First-principles data

nickel monoaluminide in Pm-3m, cubic, one Ar atom captured by the Ni monovacancy; RPBE on rescaled r2SCAN geometries (remark: not checked against measurements; the small cell strains the interstitial, raising its energy); log10 of the vacancy-to-host-atom ratio at which half of the argon is trapped at 100 °C -55.8; log10 of the vacancy-to-host-atom ratio at which half of the argon is trapped at 400 °C -30.8; log10 of the vacancy-to-host-atom ratio at which half of the argon is trapped at 800 °C -19.2
copper dialuminide in I4/mcm, tetragonal, one Ar atom captured by the Al monovacancy; DFT (r2SCAN) (remark: not checked against measurements; the small cell strains the interstitial, raising its energy); log10 of the vacancy-to-host-atom ratio at which half of the argon is trapped at 100 °C -34.7; log10 of the vacancy-to-host-atom ratio at which half of the argon is trapped at 400 °C -19.4; log10 of the vacancy-to-host-atom ratio at which half of the argon is trapped at 800 °C -12.3